First-principles data

1. *CH3CH2I → *C2H5 + *I on Mo(110) predosed with fluorine to 10.7 atoms nm⁻², supercell area of 1.12 nm²: optB88-vdW//rev-vdW-DF2 (remark: the same calculation in rev-vdW-DF2 missed its lab check on clean surfaces' barriers; the layer rearranges into a higher form than its reference, and a lower one may exist; the layer has a lower arrangement that the search missed; further bonds break past the saddle) reverse activation barrier from the separately adsorbed products 1.73 eV